| Compound | Case | Method | Result |
|---|---|---|---|
| monoclinic (P21/c) ZrO2 with Y on 6.25% of the cation sites and V on 6.25% of the cation sites | stress-free, one quasi-random Zr28Y2V2O64 cell | r²SCAN+rVV10 | mean Born effective charge of Y 4.02 e; mean Born effective charge of Zr 5.34 e; mean Born effective charge of V 5.54 e; mean Born effective charge of O -2.63 e |
| monoclinic (P21/c) HfO2 with Y on 6.25% of the cation sites and P on 6.25% of the cation sites | stress-free, one quasi-random Hf28Y2P2O64 cell | r²SCAN+rVV10 | mean Born effective charge of Y 3.95 e; mean Born effective charge of Hf 5.10 e; mean Born effective charge of P 4.07 e; mean Born effective charge of O -2.48 e |
| polar orthorhombic (Pca21) HfO2 with Y on 12.5% of the cation sites and W on 6.25% of the cation sites | stress-free, Hf26Y4W2O64 SQS supercell, one configuration | r²SCAN+rVV10 | mean Born effective charge of Y 4.04 e; mean Born effective charge of Hf 5.22 e; mean Born effective charge of W 6.54 e; mean Born effective charge of O -2.58 e |